At the r2SCAN level, rhombohedral barium metatitanate (biaxially strained by +1.5% in the (0001) plane, cell otherwise fixed) shows a ⟨d_NN⟩ of 2.061 Å, a d_min(O–first shell) of 1.879 Å and a largest O–ligand distance in the first coordination shell of 1.879 Å.
According to PBEsol, fluorite-type PtGa2 in Fm-3m (on the lattice of AuGa2) has a ⟨d_NN⟩ of 2.635 Å and a mean bond length between the Pt site and its 8 nearest neighbours of 2.635 Å.
At the PBEsol level, Ti3 W5 in R32 (lattice fixed to that of W5Mo3) shows a ⟨d_NN⟩ of 2.581 Å and a mean bond length between the Ti site and its 14 nearest neighbours of 2.918 Å.
According to PBEsol, alpha-elemental tin (biaxially strained by +2.4% in the (111) plane, cell otherwise fixed) has a ⟨d_NN⟩ of 2.866 Å, a d_min(Sn–first shell) of 2.866 Å and a largest Sn–ligand distance in the first coordination shell of 2.882 Å.
According to PBEsol, ZrMoSi2 in R-3m (on the lattice of ZrTaSi2) has a ⟨d_NN⟩ of 2.567 Å and a mean bond length between the Mo site and its 6 nearest neighbours of 2.523 Å.
At the PBEsol level, fluorite cadmium difluoride in Fm-3m (lattice fixed to that of CaF2) shows a ⟨d_NN⟩ of 2.350 Å and a mean bond length between the Cd site and its 8 nearest neighbours of 2.350 Å.
At the PBEsol level, cubic titanium(IV) carbide (-1.5% axial strain along [111] at fixed cross-section) shows a ⟨d_NN⟩ of 2.136 Å, a d_min(C–first shell) of 2.136 Å and a largest C–ligand distance in the first coordination shell of 2.136 Å.
According to PBEsol, Cr3Si-type Mo3Al (lattice fixed to that of Mo3Si) has a ⟨d_NN⟩ of 2.503 Å and a mean bond length between the Al site and its 12 nearest neighbours of 2.718 Å.
According to PBEsol, Al1 H1 Si1 Sr1 in P3m1 (biaxially strained by -2.25% in the (0001) plane, cell otherwise fixed) has a ⟨d_NN⟩ of 2.085 Å, a d_min(Al–first shell) of 1.756 Å and a largest Al–ligand distance in the first coordination shell of 1.756 Å.
According to r2SCAN, Sr2CuO3 in Immm (on the lattice of Sr2PdO3) has a ⟨d_NN⟩ of 2.173 Å and a mean bond length between the Cu site and its 4 nearest neighbours of 1.981 Å.
At the PBEsol level, K in Fm-3m (remark: doubtful) shows a ⟨d_NN⟩ of 4.648 Å, a lattice parameter along the a axis of 6.574 Å and a shortest K nearest-neighbor distance of 4.648 Å.
At the PBEsol level, B1 Ge1 Li1 O4 in I-4 (biaxially strained by +1.6% in the (001) plane, cell otherwise fixed) shows a ⟨d_NN⟩ of 1.601 Å, a d_min(B–first shell) of 1.481 Å and a largest B–ligand distance in the first coordination shell of 1.481 Å.
According to PBEsol, ScAl3 in Pm-3m (on the lattice of ScPt3) has a ⟨d_NN⟩ of 2.794 Å and a mean bond length between the Al site and its 12 nearest neighbours of 2.794 Å.
At the PBEsol level, antiperovskite Ni3CdC (lattice fixed to that of Ni3CdN) shows a ⟨d_NN⟩ of 2.056 Å and a mean bond length between the C site and its 6 nearest neighbours of 1.899 Å.
According to PBEsol, Ag2S in Pn-3m (remark: doubtful) has a ⟨d_NN⟩ of 2.306 Å, a lattice parameter along the a axis of 5.326 Å and a mean bond length between the Ag site and its 2 nearest neighbours of 2.306 Å.
At the PBEsol level, O3-NaRhO2 in R-3m (-4.5% biaxial strain in the (0001) plane, other dimensions held) shows a ⟨d_NN⟩ of 2.084 Å, a d_min(O–first shell) of 2.023 Å and a largest O–ligand distance in the first coordination shell of 2.023 Å.